## Na3CrH6 [R-3], Mn_Cr, 1-in-7 replacement
r2SCAN+rVV10 results
substitution energy: 0.5 eV

## Sc2AgGa [P4/mmm], Sn_Ga, 1-in-8 replacement
HSE06 results
substitution energy: 0.1 eV

## SrCa3Sn4O12 [Pm], Al_Sn (site 2 of 2), 1-in-8 replacement
vdW-DF2 results
remark: doubtful: it includes the strain energy of another functional's geometry
substitution energy: -2.1 eV

## MgCdZn2O4 [Cmmm], N substituting for O (next to 2 Cd, 2 Mg and 2 Zn), 1 in 16
AM05 results
remark: doubtful: it includes the strain energy of another functional's geometry
substitution energy: 4.7 eV

## Nb2GaC MAX phase [P63/mmc], S substituting for C, 1 in 8
HSE06 results
remark: doubtful
substitution energy: 1.6 eV

## C14 Be2W [P63/mmc], Zr_W, 1-in-12 replacement
TM results
remark: doubtful: it includes the strain energy of another functional's geometry
substitution energy: 1.4 eV

## β-MoSi2 [P6222], Cd_Si, 1-in-18 replacement
HSE06 results
remark: doubtful: it includes the strain energy of another functional's geometry
substitution energy: 2.7 eV

## Ge6SSeTe4 [Pm], Ga substituting for Ge (next to 1 S and 5 Te), 1 in 24
PBEsol results
substitution energy: -0.1 eV

## MgLaNi4 [F-43m], Zn substituting for Mg, 1 in 4
r2SCAN results
substitution energy: 0.0 eV

## Rh5Al [Cmmm], Pb_Al, 1-in-6 replacement
r2SCAN results
substitution energy: 2.4 eV

## In3GaP4 [R3m], Sb_P (site 4 of 8), 1-in-24 replacement
r2SCAN results
substitution energy: 0.8 eV

## YCoGa [P31m], Al substituting for Ga, 1 in 9
BEEF-vdW results
remark: doubtful: it includes the strain energy of another functional's geometry
substitution energy: 0.0 eV